Computed values

At the optB86b-vdW level, Mn2Co (Fmmm) shows a heat of formation of 0.13 eV/atom.
According to GGA-PBEsol, KAgO (I4/mmm) has a CBM effective mass of 0.55 m_e.
According to DFT-LDA, rhombohedral InAlO$_3$ (R3c) ((0001) plane strained biaxially by -1%) has a strain energy E$_s$ of 3.019 meV per atom and an average in-plane stress (tensile positive) of -4.977 GPa.
At the r2SCAN meta-GGA level, hexagonal ZrFe$_6$Ge$_6$ (P6/mmm) (ferromagnetic) (remark: doubtful) shows a heat of formation of -0.20 eV/atom.